[harmonic transition-state theory on RPBE//rev-vdW-DF2] surface reaction SiI3OCH(CH3)2(ad) → CH3CH(CH3)O(ad) + SiI3(ad) on Si-terminated TiSi2(021) (C49 phase, axis order a < c < b) (remark: only an estimate, as no saddle converged; further bonds break past the saddle; the reactant is unbound in this method, so this means little): log10 of the forward rate coefficient in s⁻¹ at 200 °C = 5.5, log10 of the forward rate coefficient in s⁻¹ at 300 °C = 6.6, log10 of the forward rate coefficient in s⁻¹ at 400 °C = 7.3
[PBEsol on r2SCAN geometries] orthorhombic iridium monosilicide (IrSi) (Pnma, #62), Ni dopant on a Si site (remark: not checked against measurements): solution energy of Ni relative to bulk Ni and bulk Si = 2.83 eV